First-principles data

1. monoclinic hafnium(IV) oxide, Ti-Li pair (Ti<sub>Hf</sub>–Li<sub>i</sub>), charge 0, spin 1/2, about C1 symmetry, nucleus: Hf with 7 O at 2.04 to 2.25 Å, 3.37 Å from the atom with the most spin: r2SCAN on HSE06 geometries (remark: hardly checked against measurements for such a metal; the isotropic part lacks core polarization) A<sub>iso</sub>(¹⁷⁷Hf) 6.18 MHz, ¹⁷⁷Hf dipolar HFC A<sub>dip</sub> (A∥ = A<sub>iso</sub> + 2A_dip) -0.21 MHz